Calculated properties

| formula | case | method | remark | calculated electronic band gap of the surface slab before the recoil impulse [eV] |
|---|---|---|---|---|
| fluorinated monoclinic HfO2(001), with 7.6 bridging F per nm², then modified (added HF: 0.9 per nm²) | recoil ejection of HfF3 from the surface, kick along the outward normal to the group HfF3 as a whole with ligands that it shared with its neighbours, which has 4 Hf-O and 2 F-Hf bonds to the surface and whose Hf lies 1.74 Å below the highest atom, 1.06 nm² cell at 0 K | DFT (r2SCAN) | on a coarse k-mesh that may miss the band edges | 4.79 |
| HCl-treated Si(110) (starting termination of one H per top Si, uptake of 1.6 HCl per nm²) | recoil ejection of H from the surface, H bonded to 1 surface Si atom and 1.12 Å lower than the highest atom, initial velocity along the outward normal, 1.25 nm² supercell, T = 0 K | DFT (r2SCAN) | on a coarse k-mesh that may miss the band edges | 2.14 |